Computed values

RbNbO3 (#99) was studied in PBEsol, with HSE06's band energies, where its percentage of hole resistivity due to acoustic phonon scattering (rounded to the nearest 5%) equals 10 %, its hole momentum relaxation time equals 4 fs, its μh along c (tetragonal, trigonal or hexagonal) equals 0.0 cm²/(V s), its hole mobility along the highest-mobility axis (full matrix elements) equals 7 cm²/(V s), its magnitude of the thermoelectric power α for hole doping of 10¹⁸ cm⁻³ within that model equals 590 μV/K and its valence-band DOS mass m*_DOS based on HSE06 band energies equals 3.93 m_e.

Within PBEsol, with HSE06's band energies, Cs3Au3As2 (#166) is found to have a percentage of hole resistivity due to acoustic phonon scattering (rounded to the nearest 5%) of 5 %, a hole momentum relaxation time of 3 fs, a μh along c (tetragonal, trigonal or hexagonal) of 7 cm²/(V s), a hole mobility along the highest-mobility axis (full matrix elements) of 7 cm²/(V s), a magnitude of the thermoelectric power α for hole doping of 10¹⁸ cm⁻³ within that model of 560 μV/K and a valence-band DOS mass m*_DOS based on HSE06 band energies of 2.62 m_e.

Within PBEsol, with HSE06's band energies, chalcopyrite ZnGeP2 (#122) is found to have a percentage of hole resistivity due to acoustic phonon scattering (rounded to the nearest 5%) of 15 %, a hole momentum relaxation time of 120 fs, a μh along c (tetragonal, trigonal or hexagonal) of 580 cm²/(V s), a hole mobility along the highest-mobility axis (full matrix elements) of 580 cm²/(V s), a magnitude of the thermoelectric power α for hole doping of 10¹⁸ cm⁻³ within that model of 360 μV/K and a valence-band DOS mass m*_DOS based on HSE06 band energies of 0.46 m_e.

Within PBEsol, with HSE06's band energies, Cu2Al2TeSe3 (C2) is found to have a percentage of hole resistivity due to acoustic phonon scattering (rounded to the nearest 5%) of 5 %, a hole momentum relaxation time of 65 fs, a hole mobility along the highest-mobility axis (full matrix elements) of 220 cm²/(V s), a magnitude of the thermoelectric power α for hole doping of 10¹⁸ cm⁻³ within that model of 420 μV/K, a valence-band DOS mass m*_DOS based on HSE06 band energies of 0.70 m_e and a p-type weighted mobility μp(md*/m0)^(3/2) of 88 cm²/(V s).